Computed values

crystal & symmetry & case & functional & result \\
\hline
Ca2Cu2BiSb (calcium copper bismuth antimonide) & P-4m2 & (1,1) superlattice & WC & density of states within about 0.4 eV of the Fermi energy 0.088 states/eV per atom \\
intermetallic Ni3Sn & Pmmn & - & mBEEF & density of states within about 0.4 eV of the Fermi energy 0.873 states/eV per atom \\
La4GeSi3 & Pmm2 & - & HSE12s+SOC & density of states within about 0.4 eV of the Fermi energy 0.666 states/eV per atom \\
TiNbMoRu4Ag & P4mm & (2,2) superlattice & MS-PBEl & density of states within about 0.4 eV of the Fermi energy 0.474 states/eV per atom \\
IrO2 (iridium oxide) & Pa-3 & - & PBEsol & density of states within about 0.4 eV of the Fermi energy 0.615 states/eV per atom \\
MnPd2Ge (manganese palladium germanide) & Cmcm & - & r2SCAN & density of states within about 0.4 eV of the Fermi energy 0.343 states/eV per atom; spin polarization near E_F -7.28 %; maximum site-projected spin moment 4.095 μB \\
B2 MgLi & - & - & LAK & density of states within about 0.4 eV of the Fermi energy 0.378 states/eV per atom \\
intermetallic TiTaRe2Mo2 & Imm2 & (1,1) superlattice & r2SCAN+rVV10 & density of states within about 0.4 eV of the Fermi energy 0.998 states/eV per atom \\
MoIr2Co & Ama2 & - & PBEsol & density of states within about 0.4 eV of the Fermi energy 0.801 states/eV per atom; maximum site-projected spin moment 0.000 μB \\
Ta4VWMn2 & P4/mmm & 1 + 1 superlattice & mBEEF & density of states within about 0.4 eV of the Fermi energy 0.718 states/eV per atom \\
intermetallic Ir3PtCo2 & P3m1 & - & r2SCAN & density of states within about 0.4 eV of the Fermi energy 0.987 states/eV per atom; spin polarization near E_F -15.15 %; maximum site-projected spin moment 2.042 μB \\
HfTiZnN (hafnium titanium zinc nitride) & P2/m & (1,1) superlattice & r2SCAN & density of states within about 0.4 eV of the Fermi energy 0.450 states/eV per atom \\
Sc2Ag2Cu2InGa & P-4m2 & (3,3) superlattice & PBEsol & density of states within about 0.4 eV of the Fermi energy 0.371 states/eV per atom \\
TaPtSe4 & P-3m1 & 1 + 1 superlattice & r2SCAN+D3(BJ) & density of states within about 0.4 eV of the Fermi energy 0.308 states/eV per atom; Hill shear modulus 25.50 GPa; Hill-averaged Young's modulus 63.72 GPa; elastic modulus C11 141.7 GPa; elastic modulus C12 41.07 GPa; elastic modulus C13 18.52 GPa \\
Ru2SiGe & P-3m1 & (3,3) superlattice & PBEsol & density of states within about 0.4 eV of the Fermi energy 0.230 states/eV per atom \\
orthorhombic PdSn & - & - & optB88-vdW & density of states within about 0.4 eV of the Fermi energy 0.286 states/eV per atom \\
TiMoMgC & P63mc & - & AM05 & density of states within about 0.4 eV of the Fermi energy 0.654 states/eV per atom \\
Pt4NiCu3 & P4/mmm & - & mBEEF & density of states within about 0.4 eV of the Fermi energy 0.817 states/eV per atom; spin polarization near E_F -18.75 %; maximum site-projected spin moment 1.113 μB \\
intermetallic HfZrAl & C2/m & (2,2) superlattice & r2SCAN+SOC & density of states within about 0.4 eV of the Fermi energy 0.794 states/eV per atom \\
intermetallic TaTiCo6 & I4mm & (1,1) superlattice & PBEsol & density of states within about 0.4 eV of the Fermi energy 1.258 states/eV per atom; spin polarization near E_F -28.97 %; maximum site-projected spin moment 1.022 μB \\
L12 Pt3Ga & Pm-3m & - & WC & density of states within about 0.4 eV of the Fermi energy 0.592 states/eV per atom \\
intermetallic MnRhZn2 & P4/mmm & - & HSE06 & density of states within about 0.4 eV of the Fermi energy 0.338 states/eV per atom; spin polarization near E_F -30.74 %; maximum site-projected spin moment 4.237 μB \\
Hf4AgHgN2 (hafnium silver mercury nitride) & P-6m2 & (1,1) superlattice & PBEsol & density of states within about 0.4 eV of the Fermi energy 0.448 states/eV per atom; Hill shear modulus 63.48 GPa; Hill-averaged Young's modulus 168.4 GPa; maximum zone-centre vibrational frequency of the computational cell 541.8 1/cm; Poisson's ratio (Voigt–Reuss–Hill average) 0.327; longitudinal wave velocity of the polycrystalline aggregate 4.250 km s⁻¹ \\
intermetallic MoWPt4 & Pmmm & (1,1) superlattice & WC & density of states within about 0.4 eV of the Fermi energy 0.563 states/eV per atom \\